r2SCAN meta-GGA gives strontium gallate (SrGa<sub>2</sub>O<sub>4</sub>) (P2<sub>1</sub>/c) a mean sound velocity (Debye average) of 3.12 km s⁻¹, a maximum speed of sound in any direction of 5.88 km s⁻¹, a lowest elastic wave velocity along any direction of 2.44 km s⁻¹, a polycrystalline acoustic impedance of 25.3 MRayl and an amorphous limit of the lattice thermal conductivity at 300 K from the Cahill model of 0.91 W/(m·K).

r2SCAN meta-GGA gives HgCu<sub>2</sub>O<sub>4</sub> (P-1) a mean sound velocity (Debye average) of 1.67 km s⁻¹, a maximum speed of sound in any direction of 6.13 km s⁻¹, a lowest elastic wave velocity along any direction of 1.04 km s⁻¹, a polycrystalline acoustic impedance of 24.4 MRayl and an amorphous limit of the lattice thermal conductivity at 300 K from the Cahill model of 0.65 W/(m·K).

r2SCAN meta-GGA predicts that double perovskite MgBa<sub>2</sub>TeO<sub>6</sub> has a mean sound velocity (Debye average) of 3.88 km s⁻¹, a maximum speed of sound in any direction of 6.38 km s⁻¹, a lowest elastic wave velocity along any direction of 2.93 km s⁻¹, a polycrystalline acoustic impedance of 38.7 MRayl and an amorphous limit of the lattice thermal conductivity at 300 K from the Cahill model of 1.10 W/(m·K).